When Ta4Rh5In(110) surface (P4/mmm, no. 123) (8.1 Å thin film) is calculated with HSE06 hybrid DFT (remark: doubtful: it includes the strain energy of another functional's geometry), the E_surf is 2.5 J/m².
We ran r2SCAN meta-GGA on Mg2CdO3(010) surface (Cc, no. 9) (10.1 Å thin film) and found that its E_surf is 1.3 J/m².
When Ag2CuIn4(110) surface (C2/m, no. 12) (8.1 Å thin film) is calculated with BEEF-vdW (remark: doubtful: it includes the strain energy of another functional's geometry), the E_surf is 0.6 J/m².
We ran r2SCAN-L on HfPd2P2(11-20) surface (P-3m1, no. 164) (7.8 Å thin film) and found that its E_surf is 1.1 J/m².